Computed values

rhombohedral Sc<sub>4</sub>CoPt<sub>2</sub>Pd (R-3m); MACE-MPA-0 (machine-learned potential); Hill shear modulus: 42.18 GPa; polycrystalline Young's modulus (Hill): 113.5 GPa; single-crystal elastic constant C11: 181.5 GPa; single-crystal elastic constant C12: 97.83 GPa; single-crystal elastic constant C13: 87.92 GPa; single-crystal elastic constant C33: 191.6 GPa